compound	space group	method	formation energy from the elements [eV/atom]
K$_{2}$Li$_{4}$BiSb (potassium lithium bismuth antimonide)	Pmm2	BLYP	-0.6